ordered AlP0.5As0.5 (#160), under an applied pressure of 4 GPa | GGA-PBE | electron band mass 0.32 mₑ
AlBi2LaO6 (#146) | GGA-PBEsol | electron band mass 0.88 mₑ
WNiCa2O6 (#87) | GGA-PBE (remark: doubtful) | electron band mass 0.68 mₑ
Tl2CdSnTe4 (I-42m), +0.75% uniaxial strain along [110] | MS2 (remark: doubtful) | electron band mass 0.19 mₑ
ordered Ge0.5Sn0.5SSe, freestanding sheet, uniaxial Δa/a_0 = +1.2%, with a the shortest lattice vector | GGA-PBEsol | electron band mass 0.37 mₑ
ordered Na0.75Rb0.25F (#221) | LDA | electron band mass 0.54 mₑ
Ba2YNbO6 (Fm-3m), +1.5% uniaxial strain along [111] | GGA-PBE (remark: doubtful) | electron band mass 0.69 mₑ
CdZn5S6 (P3m1), +1% biaxial strain in the (0001) plane | GGA-PBE | electron band mass 0.16 mₑ
cubic perovskite AlLaO3, (111)-plane biaxial strain: +2.4% | rSCAN | electron band mass 0.57 mₑ
Bi5SbTe9, freestanding sheet | PBEsol+D3(BJ) | electron band mass 0.09 mₑ
Ga7P6As (#44), under uniaxial strain of +2% in the [100] direction, other dimensions fixed | GGA-PBE | electron band mass 0.08 mₑ
W3MoS2Se6 (P3m1), +1.6% biaxial strain in the (0001) plane | PBE+D3(BJ) (remark: doubtful: the gap is so narrow that the bands may be inverted) | electron band mass 0.69 mₑ
Rh2CoO4 (#227), (001)-plane biaxial strain: -1% | GGA-PBEsol (remark: doubtful: the gap is so narrow that the bands may be inverted) | electron band mass 0.32 mₑ
AlB2N3 (#36), (010)-plane biaxial strain: -0.8% | GGA-PBE | electron band mass 0.87 mₑ
ReSr3H7 (#194) | GGA-PBEsol | electron band mass 0.95 mₑ
ordered Sr0.5Ca0.5O (#187), uniaxial [1-100] strain of +1% | PBE+D3 (remark: doubtful) | electron band mass 0.73 mₑ